Computed values

r²SCAN run on Tb3Tl5 [#63] finished: Tb 5d electron count per atom (filled states) = 2.1, normalized first moment of the occupied Tb 5d projected density of states about E_F = -2.05 eV, Tl 6s electron count per atom (filled states) = 1.3, normalized first moment of the occupied Tl 6s projected density of states about E_F = -6.70 eV, Tl 6p electron count per atom (filled states) = 2.0, normalized first moment of the occupied Tl 6p projected density of states about E_F = -2.50 eV
r²SCAN run on Ca2Li3O6Ru [#12] finished: calculated bandgap = 1.69 eV
r²SCAN run on YNiGa3 [I-4m2] finished: unscreened intraband plasma energy = 4.89 eV, minimum principal-axis bare plasma energy ħω_p,min = 4.69 eV, energy of the lowest plasmon mode = 14.70 eV, solar absorptance α_s (opaque) = 45 %, light transmittance τ_v of a 10 nm layer = 27 %, spectral width of the indefinite-permittivity range = 0.00 eV
r²SCAN run on CoFeTiZn [#47] finished: average interband contribution to Im(ε) in the 800–2500 nm range = 41
r2SCAN+rVV10 run on BaLa2Se4 [Cmcm] finished: Ba-site V_zz = 7.60 ×10²¹ V/m², asymmetry parameter of the electric field gradient at Ba = 0.32, magnitude of the Ba quadrupole coupling constant = 43.4 MHz, highest pure quadrupole resonance frequency of barium = 22.0 MHz, La-site V_zz = -6.28 ×10²¹ V/m², asymmetry parameter of the electric field gradient at La = 0.49
r²SCAN run on Ag3In2Ga5 [C2/c] finished: density of states at the Fermi level = 0.33 per eV per atom
r²SCAN run on ErGeTi [#129] finished: density of states at the Fermi level = 0.39 per eV per atom
r2SCAN+rVV10 shifted to the HSE06 gap run on C3H7NO5 [#14] finished: refractive index n at 19° from [100] (λ = 589 nm) = 1.50, real part of the refractive index for E ∥ b at 589 nm = 1.62, principal index of refraction at λ = 589 nm with vibration direction 14° from c = 1.68
r2SCAN+rVV10 run on C10H8CoN14 [#15] finished: average Bader charge of Co = 1.46 e, average Bader charge of C = 1.27 e, average Bader charge of N = -1.18 e, average Bader charge of H = 0.30 e
r2SCAN+U run on Li3O8Ti2V2 [#12] finished: net magnetization = 0.00 μB/atom
r²SCAN run on B2CCo2La [#139] finished: average Bader volume per La atom = 18.1 Å3, average Bader volume per Co atom = 12.2 Å3, average Bader volume per B atom = 7.2 Å3, average Bader volume per C atom = 13.5 Å3
r2SCAN+SOC run on Cl6CsRb2Y [#14] finished: VB spin splitting = 0.00 meV, k-linear spin-splitting coefficient of the valence band = 0.00 eV Å, energy separation of the spin-split conduction bands = 0.00 meV, spin-splitting parameter α of the conduction band = 0.00 eV Å
r2SCAN shifted to the HSE06 gap run on CuF4Sr [#88] finished: static refractive index n(0) = 1.47, high-frequency dielectric constant = 2.15, n at 589 nm = 1.47, static electronic birefringence = 0.040, birefringence Δn at 589 nm = 0.043, Abbe no. = 83
r²SCAN run on Rh4PtGa5 [P4/mmm] finished: Fermi-level DOS projected onto Rh 4d orbitals (per eV per Rh atom) = 0.44, Fermi-level DOS projected onto Pt 5d orbitals (per eV per Pt atom) = 0.40, Fermi-level DOS projected onto Ga 4s orbitals (per eV per Ga atom) = 0.058, Fermi-level DOS projected onto Ga 4p orbitals (per eV per Ga atom) = 0.16
r²SCAN run on IrLa8PtRh2 [#10] finished: plasma frequency = 2.58 eV, √⟨v_F²⟩ = 3.11 ×10⁵ m/s, bulk resistivity × electron mean free path = 24.8 ×10⁻¹⁶ Ω m², minimum plasma frequency = 2.11 eV, largest principal value of ω_p = 2.87 eV, product of resistivity and electron mean free path along the most favourable axis = 21.2 ×10⁻¹⁶ Ω m²
r²SCAN run on Ag5Y [#216] finished: interband contribution to ε_2 at 0.5 eV = 139, interband contribution to ε_2 at 0.75 eV = 70, interband contribution to ε_2 at 1 eV = 22, interband contribution to ε_2 at 1.25 eV = 15, interband contribution to ε_2 at 1.5 eV = 18, interband contribution to ε_2 at 2 eV = 14